First-principles data

trigonal Ga4 In2 O9 in P-3c1 was studied in HSE06, where its calculated least direct gap equals 3.75 eV and its calculated band gap with spin-orbit coupling equals 3.68 eV.
half-Heusler zirconium nickel tin was studied in r2SCAN, where its net magnetic moment equals 0.00 μB/atom.